Crystal	Case	Functional	Remark	Result
a-InGaZnO (In:Ga:Zn = 1:1:2)	Zn atom (bonded to 5 O; 2.00 Å from the defect) at an O vacancy with one H 4.3 Å away (charge -1; as H on metal; the missing O was bonded to 2 In and 2 Zn; the metals nearest to the vacant site are In at 1.7 Å, Zn at 1.9 Å, Zn at 2.0 Å, Zn at 2.6 Å and Zn at 3.3 Å)	HSE06 on r2SCAN geometries	such values missed their lab check; a learned potential made the glass; it may ionize in a larger cell; metals trap two of the electrons, and in HSE06 such forms are almost never as stable as charge +1; includes a lasting rearrangement of the glass	⁶⁷Zn quadrupole coupling constant (C_Q) -15.2 MHz
amorphous In-Zn oxide (In:Zn = 1:3)	Zn atom (bonded to 4 O and 1 H; to 4 O without the defect; 1.93 Å from the defect) at interstitial H (charge -1; as H on metal; nearest metals Zn at 1.6 Å, Zn at 1.9 Å, In at 2.2 Å, Zn at 3.0 Å and Zn at 3.1 Å)	LAK on r2SCAN geometries	such values missed their lab check; a learned potential made the glass; usually not the lowest form at this charge	⁶⁷Zn quadrupole coupling constant (C_Q) 23.9 MHz
amorphous In-Zn mixed oxide with a molar In-to-Zn ratio of 1:2	Zn atom (bonded to 4 O at 1.90 to 2.09 Å), defect-free, quenched sample 6	HSE06 on r2SCAN geometries	such values missed their lab check; a learned potential made the glass	⁶⁷Zn quadrupole coupling constant (C_Q) 26.4 MHz
amorphous Ga-Zn oxide (Ga:Zn = 5:1)	Zn atom (bonded to 4 O; 3.85 Å from the defect) at interstitial H (charge +1; as a hydroxyl; nearest metals Ga at 2.4 Å, Zn at 2.5 Å, Ga at 3.0 Å, Ga at 3.1 Å and Ga at 3.2 Å)	LAK on r2SCAN geometries	such values missed their lab check; a learned potential made the glass	⁶⁷Zn quadrupole coupling constant (C_Q) -21.5 MHz
amorphous Ga-Zn mixed oxide with a molar Ga-to-Zn ratio of 1:5	Zn atom (bonded to 4 O at 1.91 to 2.16 Å) (the higher in coupling of 2 such), defect-free, quenched sample 6	r2SCAN	such values missed their lab check; a learned potential made the glass; the sign means little, as η is near 1	⁶⁷Zn quadrupole coupling constant (C_Q) 29.8 MHz; asymmetry parameter η of the electric field gradient tensor 0.91
amorphous In-Ga-Zn oxide (In:Ga:Zn = 2:1:3)	Zn atom (bonded to 4 O; 3.06 Å from the defect) at interstitial H (charge -1; as a hydroxyl; nearest metals Zn at 2.4 Å, Ga at 2.4 Å, In at 2.6 Å, In at 2.8 Å and Zn at 3.0 Å)	LAK on r2SCAN geometries	such values missed their lab check; a learned potential made the glass; metals trap two of the electrons, and in HSE06 such forms are almost never as stable as charge +1	⁶⁷Zn quadrupole coupling constant (C_Q) -16.6 MHz
amorphous In-Ga-Zn oxide (In:Ga:Zn = 2:1:2)	Zn atom (bonded to 4 O; 3.76 Å from the defect) at interstitial H (charge -1; as H on metal; nearest metals Zn at 1.6 Å, Ga at 1.8 Å, In at 2.8 Å, In at 3.1 Å and In at 3.3 Å)	r2SCAN	such values missed their lab check; a learned potential made the glass; usually not the lowest form at this charge	⁶⁷Zn quadrupole coupling constant (C_Q) 22.6 MHz; asymmetry parameter η of the electric field gradient tensor 0.55
amorphous In-Zn mixed oxide with a molar In-to-Zn ratio of 1:5	Zn atom (bonded to 4 O; 3.60 Å from the defect) at interstitial H (charge -1; as H on metal; nearest metals Zn at 1.7 Å, Zn at 1.7 Å, Zn at 1.9 Å, Zn at 3.1 Å and Zn at 3.2 Å)	LAK on r2SCAN geometries	such values missed their lab check; a learned potential made the glass; usually not the lowest form at this charge; the sign means little, as η is near 1	⁶⁷Zn quadrupole coupling constant (C_Q) -16.9 MHz